DFT results

chlorine-covered α-cristobalite SiO2(101) at 4.9 Cl atoms/nm², etch step (*O)3SiCl + HF(g) + H2O(g) → (*O)2SiClF + *OH + H2O(g) (HF breaking the Si-O back bond, with H2O as the proton's relay), periodic slab with a lateral area of 1.63 nm²
functional: r2SCAN+rVV10
remark: this method missed its lab check on barriers; a better way to the gas may need less
overall activation energy (maximum energy rise from any state to any later state, desorption included): 1.37 eV

pristine amorphous Al2O3, etch step *OH + *OH → *O + H2O(g) (H2O forming from OH and a neighbouring OH; once the site has reacted with 2 HCl), initial O coordination: H at 0.97, Al at 1.85, Al at 1.88, Al at 2.40 Å, bond broken: 0.97 Å, lateral cell area 1.11 nm²
functional: r2SCAN+rVV10
remark: not checked against measurements; a higher saddle may lie on the way; includes a rearrangement after desorption; one patch of a glass that a learned potential made; the initial surface may have a lower form
overall activation energy (maximum energy rise from any state to any later state, desorption included): 2.10 eV